Calculated properties

* the gas-phase reaction InH3(NCMe) → InH3 + MeCN, NCMe: acetonitrile: a collision-limit estimate on r²SCAN-D4//PBE0-D3(BJ) (remark: not checked against measurements) log10 of an upper bound on the high-pressure rate constant in s⁻¹ (200 °C) 9.7, log10 of an upper bound on the high-pressure rate constant in s⁻¹ (300 °C) 10.8, log10 of an upper bound on the high-pressure rate constant in s⁻¹ (400 °C) 11.6
* TiC [Fm-3m], randomly placed C vacancies, 5.8 per 100 lattice sites, or 12% of the C sites: DFT (PBEsol) root-mean-square displacement of the atoms from their lattice sites 0.06 Å, largest principal strain against the perfect crystal at equal volume (in any cell, uncertain by up to 2 points) 0.2 %
* TaN(001)/a-Al2O3/TaN(001) (+4.8 O/nm²), Ta atom (bonded to 1 O at 2.04 Å and 5 N at 2.22 to 2.28 Å; in the electrode's outer plane) in a stack: DFT (r2SCAN) (remark: one small model of the interface; the stack has a lower, rebuilt form) Bader charge of Ta (ground state) 2.02 e
* gas-phase fragmentation [Si(CF3)F]⁺ → [SiF]⁺ + CF3: ωB97M-V//ωB97X-D3(BJ) (remark: not checked against measurements) dissociation energy at 0 K 0.59 eV